First-principles data

Crystal; System; Functional; Remark; Result
A-type La2O3; complex of Y replacing La and Hf replacing La (YLa–HfLa), charge 0, spin 1/2, about C1 symmetry, nucleus: La with 7 O at 2.37 to 3.11 Å, 3.62 Å from the atom with the most spin; r2SCAN on HSE06 geometries; the isotropic part lacks core polarization; "¹³⁹La isotropic hyperfine coupling constant 62.1 MHz; anisotropic ¹³⁹La hyperfine coupling constant b (A∥ = a + 2b) 7.15 MHz"
a shorted capacitor of polar (Pca21) Hf0.5Zr0.5O2 (001) between Si-ended CoSi2(001) electrodes; 8 cation planes thick, ordered alloy, fluorite-type CoSi2 strained to fit the film, abrupt single-domain model, polarization counted from cubic fluorite, with 1/2 N added for each outermost cation at its top interface, polarized away from the top interface; LDA on r2SCAN+rVV10 geometries; "not checked against measurements; the electrode is strained by up to 5.1%"; out-of-plane electric field E_film (negative if opposed to the polarization P) 1.6 MV/cm
the aqueous cleavage of the Si-C bond of Si(OH)3-CH3 (a cluster model of a low-k organosilicate) by HF; 1 further explicit water, etchant at 1 mol/L, an alternative to the lowest path found, dissociative path; PBE0-D3(BJ)/SMD//B3LYP-D4; "this method missed its lab check; rough, as a constrained structure stands in for a saddle"; activation free energy at 25 °C (largest rise from the reactants or any earlier minimum) 180.2 kJ mol⁻¹
polar orthorhombic (Pca21) ZrO2 with Ta on 6.25% of the cation sites and N on 3.12% of the anion sites; stress-free, one quasi-random Zr30Ta2O62N2 cell, uniform polarization reversal through the tetragonal structure; PBEsol; not checked against measurements; "polarization reversal barrier 42.7 meV per formula unit; energy difference between the reversed and initial states at fixed dopant positions 0.5 meV per formula unit; spontaneous polarization P_s (half the switched charge along c) 54.2 μC/cm²"